- Zr₆ScGa₂P₃ (space group C2/m): PBEsol (remark: without LO-TO splitting) top optical phonon 433 cm⁻¹
- BaCoCu2O4 (space group P4/mmm), on the lattice of SrCoCu2O4: CHGNet 0.3.0 (machine-learned potential) lowest optical phonon at the zone centre (negative if imaginary) 98.16 cm⁻¹
- antifluorite Li₂Te, under biaxial strain of -1.5% in the (001) plane, other dimensions fixed: PBEsol+D3(BJ) lowest optical phonon at the zone centre (negative if imaginary) 306.7 cm⁻¹
- CsZnInBr₆ (space group P312): HSE06 volume 38.0 Å³ per atom
- MgCuO₂ (space group P4/mmm): r²SCAN (remark: without LO-TO splitting) top optical phonon 720 cm⁻¹
- Na2BrCl (space group P4/mmm), 1 + 1 superlattice: AM05 volume 25.3 Å³ per atom
- InP (space group P42/mnm): PBEsol highest zone-centre vibration of the computed cell 342.1 cm⁻¹
- VPt₃ (space group Fmmm): PBEsol+DMFT largest lasting moment of a d shell in the paramagnet 0.640 μB, largest instantaneous moment of a d shell 1.972 μB, mass enhancement of the quasiparticles 1.401
- Sn₃PtS₃Se₅ (space group P3m1): LDA (remark: doubtful: the gap is so narrow that the bands may be inverted) hole mass (harmonic mean over directions) 1.118 m_e
- Mg₄Te₅O₃ (space group R3): HSE06 (remark: doubtful: it includes the strain energy of another functional's geometry) energy of formation -0.99 eV per atom
- RbTlPdF3Br (space group Pm), +2% biaxial strain in the (001) plane: PBEsol volume 22.8 Å³ per atom
- Li₄MgN₂ (space group R3̄m): HSE06 (remark: doubtful: it includes the strain energy of another functional's geometry) energy of formation -0.35 eV per atom
- BaPdLiGa (space group R3m): PBEsol elastic Debye temperature 183.8 K
- Mg₂OS (space group Pmmn), -0.8% biaxial strain parallel to (001): r²SCAN longest distance from S to its first shell of neighbours 2.802 Å, strain normal to the (001) plane 0.522 %
- stannite-type Cu₂MnSnSe₄, +2% biaxial strain parallel to (001): HSE06 volume 24.5 Å³ per atom
- NaAg3TiS4 (space group P-43m): LAK volume 25.7 Å³ per atom
- Mg3Cd2HgTe6 (space group P3m1): PBEsol hole mass (harmonic mean over directions) 0.210 m_e, shear modulus (Hill average) 12.26 GPa, Young's modulus (Hill average) 33.27 GPa, elastic constant C11 56.75 GPa, elastic constant C12 33.06 GPa
- Ca₂Sn₃PbTe₆ (space group C2): HSE06 calculated band gap 1.09 eV
- KSeO₂H (space group P2₁/m): PBEsol shear modulus (Hill average) 10.56 GPa, Young's modulus (Hill average) 26.62 GPa, Poisson's ratio (Hill average) 0.261, longitudinal speed of sound in a polycrystal 3.288 km/s, transverse speed of sound in a polycrystal 1.871 km/s
- GeSi5 (space group I-4m2), at 3 GPa: r²SCAN (remark: doubtful: two programs disagree under PBEsol) lattice thermal conductivity along the c axis at 300 K 59.93 W/(m K)
- Zn3Hg2Te5 (space group R3m): r²SCAN volume 31.2 Å³ per atom
- ScGaO3 (space group R-3): r²SCAN lowest optical phonon at the zone centre (negative if imaginary) 173.8 cm⁻¹, mean lattice thermal conductivity at 300 K 10.78 W/(m K), lattice thermal conductivity across the c axis at 300 K 10.76 W/(m K), lattice thermal conductivity along the c axis at 300 K 10.81 W/(m K), mean lattice thermal conductivity at 300 K with a single isotope of each element 10.81 W/(m K)
- CdGaSbS (space group R3m): r²SCAN volume 27.2 Å³ per atom
- CsZnBiF₆ (space group P312): HSE06 bulk modulus 25 GPa
- Mg₂CdC₃N₆ (space group C2/m): LDA volume 11.1 Å³ per atom
- CuPdAg4 (space group C2/m): HISS calculated band gap 0.00 eV
- TiGaSi (space group Cmcm), under uniaxial strain of +0.8% in the [010] direction: r2SCAN+SOC volume 15.0 Å³ per atom
- PtZn₃ (space group Pmm2): r²SCAN electron-phonon coupling constant λ 0.437, electrons' mean free path at 300 K 11.32 nm
- MgCd₂Zn₂O₅ (space group R3m): r²SCAN calculated smallest direct gap 0.715 eV
- ZnAl₂SiN₄ (space group I4̄2m): PET-MAD-S 1.6 (machine-learned potential) energy of formation -1.33 eV per atom
- Mn₂IrIn (space group F4̄3m): PBEsol (remark: not the ground state) lowest optical phonon at the zone centre (negative if imaginary) 126.6 cm⁻¹
- AuCd (space group R3̄m): r²SCAN (remark: without LO-TO splitting) top optical phonon 149 cm⁻¹